We ran r2SCAN meta-GGA on ScPt2In [P4/mmm] and found that its average Bader volume of Sc is 9.9 Å^3, its average Bader volume of Pt is 22.6 Å^3 and its average Bader volume of In is 15.6 Å^3.
We ran r²SCAN+U on Ca15 Ir4 Ni1 O24 [C2] and found that its spontaneous magnetization is 0.042 T and its spin polarization ratio at the Fermi level is -100 %.
When GdNi2P2 [I4/mmm] is calculated with r2SCAN meta-GGA, the reflectivity for light of wavelength 450 nm is 43 %, the reflectivity for light of wavelength 550 nm is 47 %, the reflectivity for light of wavelength 633 nm is 48 % and the reflectivity for light of wavelength 650 nm is 48 %.
When Fe1 Mg1 O4 Si1 [Pnma] is calculated with r²SCAN+U, the distance to the convex hull is 2 meV/atom and the mass density is 3.83 g cm⁻³.
When LaYRh6B4 [Pmmm] is calculated with r2SCAN meta-GGA, the lanthanum 5d occupation number per atom is 2.1, the lanthanum 5d band centre (filled states only, Fermi level at zero) is -3.21 eV, the lanthanum 4f occupation number per atom is 0.3, the lanthanum 4f band centre (filled states only, Fermi level at zero) is -2.30 eV, the yttrium 4d occupation number per atom is 1.9 and the yttrium 4d band centre (filled states only, Fermi level at zero) is -2.95 eV.
When Ni1 O6 Pd1 Pu1 [P-31c] is calculated with r²SCAN+U, the shortest Pd–O bond length is 2.01 angstrom, the shortest Pu–O bond length is 2.07 angstrom and the shortest Ni–O bond length is 2.08 angstrom.
When Hf1 P4 Sc2 Zr1 [P2/m] is calculated with r2SCAN meta-GGA, the mean interband ε″ (800–2500 nm) is 7.1.
We ran r²SCAN+U on Cr2 O12 Ru1 Sr6 [P-1] and found that its average Bader volume of Sr is 16.1 Å^3, its average Bader volume of Cr is 6.9 Å^3, its average Bader volume of Ru is 9.4 Å^3 and its average Bader volume of O is 13.3 Å^3.
When Cl1 Gd1 O4 Sb2 [P4/mmm] is calculated with r2SCAN meta-GGA, the V/N is 15.9 A^3/atom.
When Ge2 Sc1 Ta2 Y1 [P4mm] is calculated with r2SCAN meta-GGA, the g(E_F) is 0.36 per eV per atom.
When Li8 O6 Th1 [R-3] is calculated with r²SCAN + spin-orbit coupling, the r2SCAN-calculated gap including spin-orbit effects is 4.97 eV.
When Au1 Ga3 La1 [I4mm] is calculated with r2SCAN meta-GGA, the energy width ΔE of the hyperbolic window is 0.00 eV and the mean interband ε″ (800–2500 nm) is 44.
We ran r2SCAN meta-GGA on Al2 Ba3 Sn4 [C2/m] and found that its modulus of rigidity is 24.4 GPa, its Young's modulus is 60.4 GPa, its ν is 0.23, its mass density is 5.34 g cm⁻³, its inverse volume compressibility is 37.3 GPa and its universal anisotropic index is 0.82.
We ran r2SCAN meta-GGA on B2 C2 Mo3 Ta1 [Amm2] and found that its tantalum 5d occupation number per atom is 3.7, its molybdenum 4d occupation number per atom is 5.1, its molybdenum 4d band centre (filled states only, Fermi level at zero) is -4.01 eV, its boron 2p occupation number per atom is 2.4, its boron 2p band centre (filled states only, Fermi level at zero) is -5.40 eV and its carbon 2p occupation number per atom is 3.3.
We ran r2SCAN meta-GGA on Pt1 Ru2 [P-3m1] and found that its ΔH_f is 0.02 eV per atom.
When Al3 Cu4 La2 Sn1 [P-4m2] is calculated with r2SCAN meta-GGA, the lightness in the CIE L*a*b* color space is 77, the color coordinate a* is -2, the CIELAB b* is 2 and the CIELAB chroma is 3.